DFT results

r²SCAN gives an O atom (bonded to 2 Ga and 1 Zn; 3.06 Å from the defect) at an O vacancy (charge 0; the missing O was bonded to 3 Ga; nearest metals Ga at 1.6 Å, Ga at 1.7 Å, Ga at 2.4 Å, Ga at 2.8 Å and Zn at 3.1 Å) in a-Ga-Zn-O (cation ratio Ga:Zn = 2:1) (remark: not checked against measurements; a learned potential made the glass; includes a lasting rearrangement of the glass; with the core hole its sign may differ) an initial-state oxygen 1s core-electron binding energy minus its mean value in the film without defects of -0.79 eV and an initial-state O 1s core-level binding energy shift relative to the same atom in the defect-free structure of -0.24 eV.
r²SCAN gives an O atom (bonded to 2 In and 1 Zn; to 1 In and 2 Zn without the defect; 2.67 Å from the defect) at interstitial H (charge -1; as H on metal; nearest metals Zn at 1.7 Å, In at 1.9 Å, In at 2.9 Å, Zn at 3.1 Å and In at 3.5 Å) in amorphous In-Ga-Zn-O (In:Ga:Zn = 5:1:3) (remark: not checked against measurements; a learned potential made the glass; usually not the lowest form at this charge; includes a lasting rearrangement of the glass; without the cell's charged background, about 0.2 eV higher per unit of positive charge; with the core hole its sign may differ) an initial-state oxygen 1s core-electron binding energy minus its mean value in the film without defects of -0.26 eV and an initial-state O 1s core-level binding energy shift relative to the same atom in the defect-free structure of 0.09 eV.
r²SCAN predicts that an O atom (bonded to 2 In and 2 Ga; 2.76 Å from the defect) at an O vacancy (charge +2; the missing O was bonded to 2 In and 1 Ga; nearest metals In at 2.2 Å, In at 2.4 Å, Ga at 2.8 Å, Ga at 3.1 Å and Ga at 3.4 Å) in amorphous In-Ga oxide (In:Ga = 1:1) (remark: not checked against measurements; a learned potential made the glass; includes a lasting rearrangement of the glass; without the cell's charged background, about 0.2 eV higher per unit of positive charge; with the core hole its sign may differ) has an initial-state oxygen 1s core-electron binding energy minus its mean value in the film without defects of 0.14 eV and an initial-state O 1s core-level binding energy shift relative to the same atom in the defect-free structure of 0.32 eV.
r²SCAN gives an O atom (bonded to 1 In, 1 Ga and 1 Zn; 3.73 Å from the defect) at an O vacancy holding two H (charge +2; as one H on metal and a hydroxyl; the missing O was bonded to 1 Ga and 2 Zn; nearest metals Ga at 1.8 Å, Zn at 1.9 Å, Zn at 2.9 Å, Ga at 3.3 Å and Zn at 3.4 Å) in amorphous In-Ga-Zn-O (In:Ga:Zn = 1:1:4) (remark: not checked against measurements; a learned potential made the glass; without the cell's charged background, about 0.2 eV higher per unit of positive charge; with the core hole its sign may differ) an initial-state oxygen 1s core-electron binding energy minus its mean value in the film without defects of -0.14 eV and an initial-state O 1s core-level binding energy shift relative to the same atom in the defect-free structure of 0.07 eV.
r²SCAN predicts that an O atom (bonded to 1 In, 1 Ga and 1 Zn; 3.92 Å from the defect) at interstitial H (charge -1; as H on metal; nearest metals Ga at 1.6 Å, Zn at 2.0 Å, Ga at 2.6 Å, Zn at 3.1 Å and In at 3.2 Å) in low-density a-InGaZnO4 model with ρ = 5.53 g·cm⁻³ (remark: not checked against measurements; a learned potential made the glass; usually not the lowest form at this charge; without the cell's charged background, about 0.2 eV higher per unit of positive charge; with the core hole its sign may differ) has an initial-state oxygen 1s core-electron binding energy minus its mean value in the film without defects of -0.20 eV and an initial-state O 1s core-level binding energy shift relative to the same atom in the defect-free structure of -0.08 eV.
r²SCAN predicts that an O atom (neighbours Ga at 1.89 Å (which has 4 O), In at 2.13 Å (5 O), In at 2.27 Å (5 O), In at 2.32 Å (5 O)) in amorphous In-Ga-Zn-O (In:Ga:Zn = 2:2:1) (pristine, quenched model 7) (remark: not checked against measurements; a learned potential made the glass) has an initial-state oxygen 1s core-electron binding energy minus its mean value in the film without defects of 0.46 eV.
r²SCAN predicts that an O atom (bonded to 3 Ga; 3.87 Å from the defect) at interstitial H (charge +1; as a hydroxyl; nearest metals Ga at 2.5 Å, Ga at 2.6 Å, Ga at 2.6 Å, Ga at 3.2 Å and Ga at 3.3 Å) in am-Ga2O3 (remark: not checked against measurements; a learned potential made the glass; without the cell's charged background, about 0.2 eV higher per unit of positive charge; with the core hole its sign may differ) has an initial-state oxygen 1s core-electron binding energy minus its mean value in the film without defects of 0.52 eV and an initial-state O 1s core-level binding energy shift relative to the same atom in the defect-free structure of 0.19 eV.
r²SCAN predicts that an O atom (neighbours Ga at 1.87 Å (which has 5 O), Zn at 1.97 Å (4 O), In at 2.11 Å (6 O); 3.07 Å from the defect) at an O vacancy (charge 0; the missing O was bonded to 1 In, 1 Ga and 1 Zn; nearest metals In at 1.4 Å, Zn at 1.9 Å, Zn at 2.7 Å, Ga at 3.1 Å and In at 3.4 Å) in amorphous In-Ga-Zn-O (In:Ga:Zn = 4:2:3) (remark: not checked against measurements; a learned potential made the glass; with the core hole its sign may differ) has an initial-state oxygen 1s core-electron binding energy minus its mean value in the film without defects of -0.77 eV and an initial-state O 1s core-level binding energy shift relative to the same atom in the defect-free structure of -0.69 eV.
r²SCAN predicts that an O atom (neighbours Ga at 1.88 Å (which has 3 O), Ga at 1.92 Å (5 O), Zn at 1.99 Å (4 O); 1.79 Å from the defect) at an O vacancy holding one H (charge -1; as H on metal; the missing O was bonded to 2 Ga and 2 Zn; nearest metals Ga at 1.3 Å, Zn at 1.8 Å, Zn at 2.1 Å, Zn at 3.2 Å and Zn at 3.4 Å) in a-Ga-Zn-O (cation ratio Ga:Zn = 1:1) (remark: not checked against measurements; a learned potential made the glass; metals trap two of the electrons, and in HSE06 such forms are almost never as stable as charge +1; without the cell's charged background, about 0.2 eV higher per unit of positive charge; with the core hole its sign may differ) has an initial-state oxygen 1s core-electron binding energy minus its mean value in the film without defects of -0.97 eV and an initial-state O 1s core-level binding energy shift relative to the same atom in the defect-free structure of -0.85 eV.
r²SCAN predicts that an O atom (bonded to 1 In and 3 Zn; 3.92 Å from the defect) at an O vacancy (charge 0; the missing O was bonded to 2 In and 2 Zn; nearest metals In at 1.5 Å, Zn at 1.9 Å, In at 2.6 Å, Zn at 3.0 Å and Zn at 3.0 Å) in amorphous In-Zn oxide (In:Zn = 1:2) (remark: not checked against measurements; a learned potential made the glass; with the core hole its sign may differ) has an initial-state oxygen 1s core-electron binding energy minus its mean value in the film without defects of 0.27 eV and an initial-state O 1s core-level binding energy shift relative to the same atom in the defect-free structure of 0.00 eV.
r²SCAN predicts that an O atom (bonded to 2 In, 1 Ga and 1 Zn; 3.26 Å from the defect) at an O vacancy (charge +2; the missing O was bonded to 1 In, 2 Ga and 1 Zn; nearest metals Zn at 2.3 Å, In at 2.6 Å, Ga at 2.8 Å, Ga at 2.9 Å and Ga at 3.1 Å) in amorphous In-Ga-Zn-O (In:Ga:Zn = 1:3:6) (remark: not checked against measurements; a learned potential made the glass; without the cell's charged background, about 0.2 eV higher per unit of positive charge; with the core hole its sign may differ) has an initial-state oxygen 1s core-electron binding energy minus its mean value in the film without defects of 0.60 eV and an initial-state O 1s core-level binding energy shift relative to the same atom in the defect-free structure of -0.07 eV.
r²SCAN predicts that an O atom (bonded to 3 In; to 4 In without the defect; 3.72 Å from the defect) at interstitial H (charge -1; as a hydroxyl; nearest metals In at 2.6 Å, Ga at 2.7 Å, In at 2.7 Å, In at 3.1 Å and Zn at 3.2 Å) in amorphous In-Ga-Zn-O (In:Ga:Zn = 10:1:1) (remark: not checked against measurements; a learned potential made the glass; metals trap two of the electrons, and in HSE06 such forms are almost never as stable as charge +1; includes a lasting rearrangement of the glass; without the cell's charged background, about 0.2 eV higher per unit of positive charge; with the core hole its sign may differ) has an initial-state oxygen 1s core-electron binding energy minus its mean value in the film without defects of -0.38 eV and an initial-state O 1s core-level binding energy shift relative to the same atom in the defect-free structure of -0.08 eV.
r²SCAN predicts that an O atom (bonded to 3 Zn; to 4 Zn without the defect; 1.54 Å from the defect) at interstitial H (charge +1; as a hydroxyl; nearest metals Zn at 2.4 Å, Zn at 2.4 Å, Zn at 2.4 Å, Zn at 2.5 Å and Zn at 2.5 Å) in a-In-Zn-O (cation ratio In:Zn = 1:5) (remark: not checked against measurements; a learned potential made the glass; without the cell's charged background, about 0.2 eV higher per unit of positive charge; with the core hole its sign may differ) has an initial-state oxygen 1s core-electron binding energy minus its mean value in the film without defects of -0.12 eV and an initial-state O 1s core-level binding energy shift relative to the same atom in the defect-free structure of -0.23 eV.
r²SCAN predicts that an O atom (bonded to 1 In, 1 Ga and 2 Zn; to 1 In and 2 Zn without the defect; 3.63 Å from the defect) at interstitial H (charge +1; as a hydroxyl; nearest metals In at 2.5 Å, Zn at 2.5 Å, Zn at 2.5 Å, Ga at 2.7 Å and Ga at 3.0 Å) in amorphous In-Ga-Zn-O (In:Ga:Zn = 3:1:2) (remark: not checked against measurements; a learned potential made the glass; without the cell's charged background, about 0.2 eV higher per unit of positive charge; with the core hole its sign may differ) has an initial-state oxygen 1s core-electron binding energy minus its mean value in the film without defects of 0.41 eV and an initial-state O 1s core-level binding energy shift relative to the same atom in the defect-free structure of 0.88 eV.
r²SCAN gives an O atom (bonded to 3 Ga; 3.42 Å from the defect) (the lower in shift of 2 such) at an O vacancy holding one H (charge +1; as H on metal; the missing O was bonded to 2 Ga and 1 Zn; nearest metals Ga at 1.9 Å, Ga at 2.0 Å, Ga at 3.2 Å, Ga at 3.3 Å and Zn at 3.5 Å) in a-Ga-Zn-O (cation ratio Ga:Zn = 5:1) (remark: not checked against measurements; a learned potential made the glass; without the cell's charged background, about 0.2 eV higher per unit of positive charge; with the core hole its sign may differ) an initial-state oxygen 1s core-electron binding energy minus its mean value in the film without defects of -0.17 eV and an initial-state O 1s core-level binding energy shift relative to the same atom in the defect-free structure of -0.05 eV.
r²SCAN gives an O vacancy holding one H (charge +1) in amorphous In-Ga-Zn-O (In:Ga:Zn = 2:1:3) (remark: not checked against measurements; a learned potential made the glass; without the cell's charged background, about 0.2 eV higher per unit of positive charge; with the core hole its sign may differ) an initial-state O 1s ⟨E_B(with defect) − E_B(without defect)⟩ over the same O atoms within 4 Å of the defect (average of 6 sites) of 0.06 eV, an initial-state O 1s ⟨E_B(with defect) − E_B(without defect)⟩ over the same O atoms within 4 Å of the defect (minimum of 6 sites) of -0.03 eV and an initial-state ΔE_B(O 1s) (mean for the defect's O neighbors within 4 Å, referenced to the same atoms in the defect-free cell, highest of 6 sites) of 0.14 eV.
r²SCAN gives an O atom (bonded to 4 In; 3.56 Å from the defect) at interstitial H (charge -1; as H on metal; nearest metals In at 1.9 Å, In at 1.9 Å, In at 2.7 Å, In at 2.7 Å and In at 3.4 Å) in amorphous In2O3 (remark: not checked against measurements; a learned potential made the glass; usually not the lowest form at this charge; includes a lasting rearrangement of the glass; without the cell's charged background, about 0.2 eV higher per unit of positive charge; with the core hole its sign may differ) an initial-state oxygen 1s core-electron binding energy minus its mean value in the film without defects of -0.05 eV and an initial-state O 1s core-level binding energy shift relative to the same atom in the defect-free structure of 0.03 eV.
r²SCAN gives an O atom (bonded to 1 In, 1 Ga and 1 Zn; 3.69 Å from the defect) at an O vacancy (charge +2; the missing O was bonded to 1 In, 1 Ga and 1 Zn; nearest metals In at 2.4 Å, Zn at 2.4 Å, Ga at 3.2 Å, Ga at 3.3 Å and In at 3.4 Å) in amorphous In-Ga-Zn-O (In:Ga:Zn = 1:3:2) (remark: not checked against measurements; a learned potential made the glass; includes a lasting rearrangement of the glass; without the cell's charged background, about 0.2 eV higher per unit of positive charge; with the core hole its sign may differ) an initial-state oxygen 1s core-electron binding energy minus its mean value in the film without defects of -0.04 eV and an initial-state O 1s core-level binding energy shift relative to the same atom in the defect-free structure of 0.15 eV.
r²SCAN gives an O atom (bonded to 1 Ga and 2 Zn; 2.79 Å from the defect) at an O vacancy (charge +2; the missing O was bonded to 1 In, 1 Ga and 2 Zn; nearest metals In at 2.2 Å, Zn at 2.6 Å, Zn at 2.8 Å, Ga at 2.9 Å and Zn at 3.0 Å) in amorphous In-Ga-Zn-O (In:Ga:Zn = 5:1:6) (remark: not checked against measurements; a learned potential made the glass; the structure isn't a minimum in HSE06; without the cell's charged background, about 0.2 eV higher per unit of positive charge; with the core hole its sign may differ) an initial-state oxygen 1s core-electron binding energy minus its mean value in the film without defects of 0.03 eV and an initial-state O 1s core-level binding energy shift relative to the same atom in the defect-free structure of 0.24 eV.
r²SCAN predicts that an O atom (bonded to 3 Ga; 1.85 Å from the defect) at an O vacancy (charge +2; the missing O was bonded to 3 Ga; nearest metals Ga at 2.0 Å, Ga at 2.1 Å, Ga at 2.2 Å, Ga at 2.9 Å and Ga at 3.5 Å) in amorphous In-Ga-Zn-O (In:Ga:Zn = 1:4:1) (remark: not checked against measurements; a learned potential made the glass; includes a lasting rearrangement of the glass; without the cell's charged background, about 0.2 eV higher per unit of positive charge; with the core hole its sign may differ) has an initial-state oxygen 1s core-electron binding energy minus its mean value in the film without defects of 0.75 eV and an initial-state O 1s core-level binding energy shift relative to the same atom in the defect-free structure of 0.24 eV.
r²SCAN predicts that an O atom (bonded to 2 In and 2 Zn; 3.17 Å from the defect) at an O vacancy holding one H (charge +1; as H on metal; the missing O was bonded to 1 In, 1 Ga and 1 Zn; nearest metals Ga at 1.6 Å, Zn at 2.0 Å, In at 2.4 Å, Zn at 3.5 Å and Zn at 3.7 Å) in amorphous In-Ga-Zn-O (In:Ga:Zn = 2:1:2) (remark: not checked against measurements; a learned potential made the glass; without the cell's charged background, about 0.2 eV higher per unit of positive charge; with the core hole its sign may differ) has an initial-state oxygen 1s core-electron binding energy minus its mean value in the film without defects of 0.37 eV and an initial-state O 1s core-level binding energy shift relative to the same atom in the defect-free structure of 0.06 eV.
r²SCAN predicts that an O atom (bonded to 1 In and 2 Ga; 2.27 Å from the defect) at interstitial H (charge +1; as a hydroxyl; nearest metals Ga at 2.5 Å, Ga at 2.5 Å, Ga at 2.7 Å, Ga at 2.8 Å and Ga at 3.1 Å) in a-In-Ga-O (cation ratio In:Ga = 1:5) (remark: not checked against measurements; a learned potential made the glass; without the cell's charged background, about 0.2 eV higher per unit of positive charge; with the core hole its sign may differ) has an initial-state oxygen 1s core-electron binding energy minus its mean value in the film without defects of 0.83 eV and an initial-state O 1s core-level binding energy shift relative to the same atom in the defect-free structure of 0.26 eV.
r²SCAN gives an O atom (bonded to 4 In; 3.23 Å from the defect) at interstitial H (charge +1; as a hydroxyl; nearest metals In at 2.4 Å, Zn at 2.5 Å, In at 2.6 Å, Zn at 2.9 Å and In at 3.2 Å) in a-In-Zn-O (cation ratio In:Zn = 5:1) (remark: not checked against measurements; a learned potential made the glass; without the cell's charged background, about 0.2 eV higher per unit of positive charge; with the core hole its sign may differ) an initial-state oxygen 1s core-electron binding energy minus its mean value in the film without defects of 0.39 eV and an initial-state O 1s core-level binding energy shift relative to the same atom in the defect-free structure of 0.07 eV.
r²SCAN predicts that an O atom (neighbours In at 2.12 Å (which has 6 O), In at 2.13 Å (6 O), In at 2.15 Å (6 O), In at 2.57 Å (5 O)) in amorphous In-Zn oxide (In:Zn = 1:1) (defect-free, quenched sample 2) (remark: not checked against measurements; a learned potential made the glass) has an initial-state oxygen 1s core-electron binding energy minus its mean value in the film without defects of -0.44 eV.
r²SCAN gives an O atom (bonded to 1 In, 2 Ga and 1 Zn; 2.60 Å from the defect) at interstitial H (charge -1; as H on metal; nearest metals Zn at 1.7 Å, Ga at 1.9 Å, Ga at 2.5 Å, Ga at 2.8 Å and Zn at 3.1 Å) in amorphous In-Ga-Zn-O (In:Ga:Zn = 1:2:1) (remark: not checked against measurements; a learned potential made the glass; usually not the lowest form at this charge; includes a lasting rearrangement of the glass; without the cell's charged background, about 0.2 eV higher per unit of positive charge; with the core hole its sign may differ) an initial-state oxygen 1s core-electron binding energy minus its mean value in the film without defects of 0.04 eV and an initial-state O 1s core-level binding energy shift relative to the same atom in the defect-free structure of -0.18 eV.
r²SCAN gives an O atom (bonded to 1 In and 3 Zn; 3.98 Å from the defect) at interstitial H (charge -1; as a hydroxyl; nearest metals Zn at 2.6 Å, In at 2.7 Å, In at 2.8 Å, Zn at 2.9 Å and Zn at 2.9 Å) in amorphous In-Zn oxide (In:Zn = 1:3) (remark: not checked against measurements; a learned potential made the glass; it may ionize in a larger cell; metals trap two of the electrons, and in HSE06 such forms are almost never as stable as charge +1; without the cell's charged background, about 0.2 eV higher per unit of positive charge; with the core hole its sign may differ) an initial-state oxygen 1s core-electron binding energy minus its mean value in the film without defects of 0.47 eV and an initial-state O 1s core-level binding energy shift relative to the same atom in the defect-free structure of -0.08 eV.
r²SCAN predicts that an O atom (neighbours Ga at 1.88 Å (which has 4 O), Zn at 2.06 Å (4 O), In at 2.15 Å (6 O), In at 2.44 Å (6 O)) in amorphous In-Ga-Zn-O (In:Ga:Zn = 1:1:2) (pristine, quenched model 5) (remark: not checked against measurements; a learned potential made the glass) has an initial-state oxygen 1s core-electron binding energy minus its mean value in the film without defects of 0.26 eV.
r²SCAN predicts that an O atom (bonded to 1 In and 3 Ga; 3.16 Å from the defect) at an O vacancy (charge 0; the missing O was bonded to 1 In and 2 Ga; nearest metals Ga at 1.6 Å, Ga at 1.7 Å, In at 2.2 Å, In at 3.3 Å and Ga at 3.5 Å) in a-In-Ga-O (cation ratio In:Ga = 1:2) (remark: not checked against measurements; a learned potential made the glass; with the core hole its sign may differ) has an initial-state oxygen 1s core-electron binding energy minus its mean value in the film without defects of 0.15 eV and an initial-state O 1s core-level binding energy shift relative to the same atom in the defect-free structure of 0.13 eV.
r²SCAN gives an O atom (neighbours Ga at 1.84 Å (which has 4 O), Ga at 2.10 Å (5 O), In at 2.26 Å (5 O), In at 2.43 Å (6 O); 3.83 Å from the defect) at an O vacancy holding one H (charge +1; as H on metal; the missing O was bonded to 2 In and 1 Zn; nearest metals In at 1.9 Å, Zn at 2.3 Å, In at 2.6 Å, Ga at 2.9 Å and Ga at 3.3 Å) in amorphous In-Ga-Zn-O (In:Ga:Zn = 3:2:1) (remark: not checked against measurements; a learned potential made the glass; includes a lasting rearrangement of the glass; without the cell's charged background, about 0.2 eV higher per unit of positive charge; with the core hole its sign may differ) an initial-state oxygen 1s core-electron binding energy minus its mean value in the film without defects of 0.35 eV and an initial-state O 1s core-level binding energy shift relative to the same atom in the defect-free structure of 0.83 eV.
r²SCAN predicts that an O atom (bonded to 1 In and 3 Zn; 3.12 Å from the defect) (the lower in shift of 2 such) at interstitial H (charge -1; as H on metal; nearest metals Zn at 1.6 Å, In at 2.1 Å, Ga at 2.7 Å, Zn at 2.8 Å and In at 3.2 Å) in amorphous In-Ga-Zn-O (In:Ga:Zn = 2:1:1) (remark: not checked against measurements; a learned potential made the glass; usually not the lowest form at this charge; without the cell's charged background, about 0.2 eV higher per unit of positive charge; with the core hole its sign may differ) has an initial-state oxygen 1s core-electron binding energy minus its mean value in the film without defects of 0.01 eV and an initial-state O 1s core-level binding energy shift relative to the same atom in the defect-free structure of -0.08 eV.
r²SCAN gives an O atom (bonded to 2 Ga and 1 Zn; 3.29 Å from the defect) at interstitial H (charge -1; as a hydroxyl; nearest metals Ga at 2.3 Å, Zn at 2.3 Å, Zn at 2.4 Å, Zn at 2.6 Å and Zn at 2.7 Å) in a-Ga-Zn-O (cation ratio Ga:Zn = 1:2) (remark: not checked against measurements; a learned potential made the glass; metals trap two of the electrons, and in HSE06 such forms are almost never as stable as charge +1; includes a lasting rearrangement of the glass; without the cell's charged background, about 0.2 eV higher per unit of positive charge; with the core hole its sign may differ) an initial-state oxygen 1s core-electron binding energy minus its mean value in the film without defects of 0.00 eV and an initial-state O 1s core-level binding energy shift relative to the same atom in the defect-free structure of -0.47 eV.
r²SCAN predicts that an O atom (bonded to 4 In; 3.44 Å from the defect) at an O vacancy holding one H (charge +1; as H on metal; the missing O was bonded to 3 In; nearest metals In at 2.0 Å, In at 2.1 Å, In at 2.2 Å, In at 3.7 Å and In at 3.7 Å) in a-In-Ga-O (cation ratio In:Ga = 3:1) (remark: not checked against measurements; a learned potential made the glass; without the cell's charged background, about 0.2 eV higher per unit of positive charge; with the core hole its sign may differ) has an initial-state oxygen 1s core-electron binding energy minus its mean value in the film without defects of 0.28 eV and an initial-state O 1s core-level binding energy shift relative to the same atom in the defect-free structure of 0.13 eV.